Simulation summary

With r²SCAN, we obtain for cubic Rh₂MnSi (Fm3̄m, No. 225) a reflectance at 450 nm of 42 %, a reflectance at 550 nm of 43 %, a reflectance at 633 nm of 45 % and a reflectance at 650 nm of 46 %. Calculations on monoclinic Tl₃Y₂SbSe₆ (C2/m, No. 12) with r2SCAN+rVV10 yield an effective mass mn* for electrons 3° away from [101̄] of 0.12 m_0, an effective mass mn* for electrons 4° away from [101] of 0.40 m_0 and an electron effective mass along the b axis of 0.45 m_0. Calculations on cubic Cs₃Pa₄O₁₂ (Im3̄m, No. 229) with r²SCAN yield a V/N of 17.8 Å3/atom. Calculations on monoclinic NiRuTe₄ (P2₁/c, No. 14) with r²SCAN yield an average Bader charge of Ni of 0.30 e, an average Bader charge of Ru of -0.04 e and an average Bader charge of Te of -0.07 e.